GGA-PBEsol predicts that Mg4Pt3AuGa2 (No. 5) has a formation enthalpy of -0.69 eV per atom.
vdW-DF gives La2IrCuC (No. 123) (remark: doubtful: it includes the strain energy of another functional's geometry) a formation enthalpy of -0.45 eV per atom.
GGA-PBEsol gives In5Sb3Te3 (No. 25) a formation enthalpy of -0.14 eV per atom.
PET-OMat-S (machine-learned potential) gives BaZnS2 (No. 166) a formation enthalpy of -1.29 eV per atom.
HSE06 hybrid DFT predicts that In7P2As2Sb3 (I-4m2) (remark: doubtful: it includes the strain energy of another functional's geometry) has a formation enthalpy of -0.26 eV per atom.
r2SCAN+D3(BJ)-ATM predicts that Mg4HgTe5 (No. 160) (remark: doubtful: it includes the strain energy of another functional's geometry) has a formation enthalpy of -0.86 eV per atom.
GGA-PBEsol gives RuW2AlN4 (No. 156) a formation enthalpy of -0.33 eV per atom.
vdW-DF-C09 predicts that Cd2BaP2 (No. 139) has a formation enthalpy of -0.63 eV per atom.
WC predicts that Nb2CSb MAX phase (P63/mmc) (remark: doubtful: it includes the strain energy of another functional's geometry) has a formation enthalpy of -0.49 eV per atom.
r2SCAN+SOC predicts that La3In2Si (No. 164) has a formation enthalpy of -0.61 eV per atom.
DFT-LDA gives WMoSi3C5 (R3m) (remark: doubtful: it includes the strain energy of another functional's geometry) a formation enthalpy of 0.22 eV per atom.
DFT-LDA gives Ti6GaN (No. 148) (remark: doubtful: it includes the strain energy of another functional's geometry) a formation enthalpy of -0.74 eV per atom.
SOGGA11 predicts that AgCuZnSiSe4 (No. 82) has a formation enthalpy of -0.24 eV per atom.
r2SCAN meta-GGA gives FeRuCuAl3 (No. 139) a formation enthalpy of -0.40 eV per atom.
DFT-LDA predicts that LiTaIrAl (No. 216) has a formation enthalpy of -0.69 eV per atom.
r2SCAN+rVV10 gives TiCu2Sn (No. 123) a formation enthalpy of -0.14 eV per atom.
r2SCAN+rVV10 predicts that VSiW (No. 107) has a formation enthalpy of -0.22 eV per atom.
GGA-PBEsol gives InPO4 (Cmmm) a formation enthalpy of -1.64 eV per atom.
GGA-PBEsol gives W7Ag (No. 12) a formation enthalpy of 0.29 eV per atom.
r2SCAN meta-GGA predicts that NaCl2 (No. 12) has a formation enthalpy of -1.40 eV per atom.
GGA-PBEsol predicts that Sc3GeTe2 (No. 71) has a formation enthalpy of -1.13 eV per atom.
SG4 gives ScMoC2 (P63/mmc) a formation enthalpy of -0.44 eV per atom.
HSE06 hybrid DFT gives RbRhF6 (No. 166) a formation enthalpy of -1.94 eV per atom.
GGA-PBEsol gives Y2Zn4AlGa3 (C222) a formation enthalpy of -0.45 eV per atom.
GGA-PBEsol predicts that Sc4PbGe3 (No. 8) has a formation enthalpy of -0.72 eV per atom.
DFT-LDA gives CuHg2ScSe4 (I-4) (remark: doubtful: it includes the strain energy of another functional's geometry) a formation enthalpy of -0.56 eV per atom.
DFT-LDA gives Ta2Mo3 (No. 69) a formation enthalpy of -0.07 eV per atom.
r2SCAN meta-GGA gives WSiC2 (No. 186) a formation enthalpy of 0.24 eV per atom.
DFT-LDA gives MoSnS3Se (No. 12) (remark: doubtful: it includes the strain energy of another functional's geometry) a formation enthalpy of -0.48 eV per atom.
rMS-RPBEl gives Hf4PbGeAs6 (I-42m) a formation enthalpy of -0.59 eV per atom.
r2SCAN meta-GGA predicts that SrTaF7 (No. 11) has a formation enthalpy of -3.83 eV per atom.
MS-PBEl predicts that ScKS2 (No. 166) has a formation enthalpy of -1.82 eV per atom.